First-principles data

Within HSE06 on r2SCAN+rVV10 geometries, bulk monoclinic (P21/c) Hf0.5Zr0.5O2 (ordered alloy, clamped to the polar phase's lattice in its (001) plane, twofold axis a along the polar phase's long axis) (remark: not checked against measurements) is found to have a calculated electronic band gap of 5.48 eV.

wurtzite Zn0.67Mg0.33O with 8.33% of the anions replaced by Se (zero external stress, random alloy modelled by one Zn32Mg16O44Se4 SQS) was studied in HSE06 (remark: this method missed its lab check), where its calculated electronic band gap (counting any defect levels) equals 2.75 eV.

orthorhombic antipolar Hf0.5Zr0.5O2 (space group No. 61, Pbca) containing silicon on 6.25% of its cation sites (εxx = εyy = +2% referred to the polar phase's (001) plane, this phase's own lowest-energy orientation, one SQS realization, Hf15Zr15Si2O64) was studied in r2SCAN (remark: not checked against measurements), where its calculated electronic band gap (counting any defect levels) equals 4.14 eV.

Within HSE06 on r2SCAN+rVV10 geometries, zinc blende GaN co-doped with 12.5% Mg and 12.5% Zr on the cation sites (zero external stress, random alloy modelled by one Ga36Mg6Zr6N48 SQS) (remark: this method missed its lab check) is found to have a calculated electronic band gap (counting any defect levels) of 2.98 eV.

Within r2SCAN, Gd,F-codoped monoclinic HfO2 (P21/c) with Gd on 6.25% of cation sites and F on 3.12% of anion sites (zero external stress, random alloy modelled by one Hf30Gd2O62F2 SQS) (remark: not checked against measurements; 4f levels left out) is found to have a calculated electronic band gap (counting any defect levels) of 4.66 eV.

the polar Pca2₁ phase of Hf0.5Zr0.5O2 with 6.25 cat.% Ge ((111) film, +2% biaxial strain, Hf15Zr15Ge2O64 SQS cell, homogeneous polarization switching via Pbcm with O crossing the cation planes) was studied in HSE06 on r2SCAN+rVV10 geometries, where its calculated electronic band gap (at the transition state) equals 5.13 eV.

Within HSE06 on r2SCAN+rVV10 geometries, non-polar orthorhombic (Pbcn) HfO2 with Al on 3.12% of the cation sites and F on 1.56% of the anion sites (stress-free, one quasi-random Hf31AlO63F cell) (remark: not checked against measurements) is found to have a calculated electronic band gap (counting any defect levels) of 6.41 eV.

wurtzite Al0.75Sc0.25N in which Be replaces 6.25% of the cations and 2.08% of the N sites are left vacant for charge compensation (zero external stress, random alloy modelled by one Al33Sc12Be3N47 SQS) was studied in r2SCAN+rVV10 (remark: the same calculation in HSE06 missed its lab check), where its calculated electronic band gap (counting any defect levels) equals 2.55 eV.

Within HSE06 on r2SCAN+rVV10 geometries, wurtzite-type GaN with gadolinium substituted on 50% of the cation sites (zero external stress, random alloy modelled by one Ga24Gd24N48 SQS) (remark: this method missed its lab check; 4f levels left out) is found to have a calculated electronic band gap (counting any defect levels) of 2.76 eV.

Within HSE06 on r2SCAN+rVV10 geometries, scandium-doped Hf0.5Zr0.5O2 in the polar Pca2_1 phase, Sc on 6.25% of cation sites with compensating V_O on 1.56% of O sites ((001) film, -1% biaxial strain, Hf15Zr15Sc2O63 SQS cell, homogeneous polarization switching with polar and spacer layers interchanged) is found to have a calculated electronic band gap (at the transition state) of 5.43 eV.

thulium-doped ZrO2 in the polar Pca2_1 phase, Tm on 18.8% of cation sites with compensating V_O on 4.69% of O sites (zero external stress, random alloy modelled by one Zr26Tm6O61 SQS) was studied in LDA (remark: not checked against measurements; the polar phase is strongly distorted; 4f levels left out), where its calculated electronic band gap (counting any defect levels) equals 3.57 eV.

Within HSE06 on r2SCAN+rVV10 geometries, the polar Pca2₁ phase of HfO2 with 3.12 cat.% Si (zero stress, single Hf31SiO64 SQS, lowest-energy unconstrained switching path found, 32 f.u. reversed) is found to have a calculated electronic band gap (at the transition state) of 6.37 eV.

Within r2SCAN+rVV10, rutile-type TiO2 with 1 substitutional Mg on the Ti sublattice and 1 vacancy on the O sublattice per 16-formula-unit cell (lowest-energy arrangement identified, zero stress, space group Cm (No. 8)) (remark: not checked against measurements) is found to have a calculated electronic band gap of 2.35 eV.

Mg-doped ZnO in the planar-constrained layered hexagonal phase (25% cation substitution, dopants sequentially filling neighboring (0001) planes) (no external stress, supercell composition Zn36Mg12O48) was studied in r2SCAN (remark: the same calculation in HSE06 missed its lab check), where its calculated electronic band gap (counting any defect levels) equals 1.64 eV.

TiO2 (anatase, 8 f.u.) with W on 1 of the Ti sites and N on 2 of the O sites (lowest-energy arrangement identified, zero stress, space group Cm (No. 8)) was studied in HSE06 on r2SCAN+rVV10 geometries (remark: not checked against measurements), where its calculated electronic band gap equals 2.84 eV.

strontium-doped ZrO2 in the polar Pca2_1 phase, Sr on 3.12% of cation sites with compensating V_O on 1.56% of O sites (εxx = εyy = -3% referred to the polar phase's (111) plane, this phase's own lowest-energy orientation, one SQS realization, Zr31SrO63) was studied in r2SCAN+rVV10 (remark: not checked against measurements), where its calculated electronic band gap (counting any defect levels) equals 3.97 eV.

polar orthorhombic (Pca21) ZrO2 with Sc on 6.25% of the cation sites and compensating vacancies on 1.56% of the O sites (clamped to the polar phase's (111) plane at -1% biaxial strain, in its own lowest orientation, one quasi-random Zr30Sc2O63 cell) was studied in PBEsol (remark: not checked against measurements), where its calculated electronic band gap (counting any defect levels) equals 3.39 eV.

Within HSE06, tetragonal (P42/nmc) Hf0.5Zr0.5O2 with Cd on 6.25% of the cation sites and compensating vacancies on 3.12% of the O sites (stress-free, one quasi-random Hf15Zr15Cd2O62 cell) (remark: not checked against measurements; the tetragonal cell is distorted, and is tetragonal only on average) is found to have a calculated electronic band gap (counting any defect levels) of 5.19 eV.

calcium-doped Hf0.5Zr0.5O2 in the polar Pca2_1 phase, Ca on 3.12% of cation sites with compensating V_O on 1.56% of O sites (ε = +2% (biaxial), (001) film, Zr16Hf15CaO63 SQS supercell, uniform P reversal along the tetragonal-mediated path) was studied in HSE06 on r2SCAN+rVV10 geometries (remark: the tetragonal structure is no minimum here, so the path may pass by others), where its calculated electronic band gap (at the transition state) equals 5.39 eV.

MgO in the rock-salt structure with Be occupying 1 of the 16 Mg sites in the cell ((111)-oriented film, in-plane lattice constants fixed to those of VN, space group Cm (No. 8)) was studied in HSE06 on r2SCAN+rVV10 geometries (remark: not checked against measurements), where its calculated electronic band gap equals 6.74 eV.

the (31-40)-oriented 180° domain wall in BeO with the wurtzite structure (stepped IDB* (a kink each 3½ cells), propagating through movement of those kinks, under -2% c-plane biaxial strain) was studied in HSE06 on r2SCAN+rVV10 geometries (remark: not checked against measurements; small changes of the gap are unreliable), where its calculated electronic band gap (of a single domain, on the supercell's k-mesh) equals 9.96 eV, its calculated electronic band gap (with the walls, on the supercell's k-mesh) equals 9.97 eV, its valence band edge relative to the single-domain value equals -0.02 eV and its CBM shift with respect to the single domain equals -0.01 eV.

o-Hf0.5Zr0.5O2 (Pca2₁, polar) with 1.56% of O sites vacant and uncompensated (stress-free, one Hf16Zr16O63 SQS, homogeneous ferroelectric reversal along the tetragonal-mediated path) was studied in HSE06 on r2SCAN+rVV10 geometries, where its calculated electronic band gap (at the transition state) equals 2.30 eV.